| formula | symmetry | case | theory | remark | result |
|---|---|---|---|---|---|
| Sr2ScAuO6 | Fm-3m | on the lattice of Ba2ScAuO6 | r2SCAN | - | lowest optical-branch frequency at the BZ center (negative for an imaginary mode) -132.2 cm^-1; mean electronic dielectric constant ε∞ 5.561; polarization-averaged long-wavelength refractive index 2.358; double refraction (ne − no) 0.000 |
| Li2SiN2 | I4/mmm | - | PET-OMat-S (machine-learned potential) | without LO-TO splitting | highest Γ-point phonon frequency 1236 cm^-1 |
| trigonal RbNiPF6 | No. 143 | - | HSE06 | - | calculated Eg 5.42 eV |
| rhombohedral ZnHfO3 | No. 148 | - | r²SCAN+D3(BJ)-ATM | - | calculated Eg 4.64 eV |
| rhombohedral Y2SnS | No. 166 | at the lattice parameters of Y2GeS | WC | - | near-Fermi-level density of states (DOS, window half-width ≈ 0.2 eV) 0.496 states/eV per atom; mean Fermi speed 3.632 10⁵ m/s |
| rhombohedral Cd2Zn5Te7 | No. 160 | - | PBEsol | - | K0 47 GPa |
| trigonal SnPt4S3Se7 | No. 156 | - | vdW-DF3-opt2 | - | formation energy -0.40 eV atom⁻¹ |
| orthorhombic La2HfO5 | No. 63 | - | r2SCAN | - | lowest optical-branch frequency at the BZ center (negative for an imaginary mode) 53.27 cm^-1; orientation-averaged phonon thermal conductivity at 300 K 5.381 W/m·K; average κL at 300 K (isotopically pure) 5.386 W/m·K |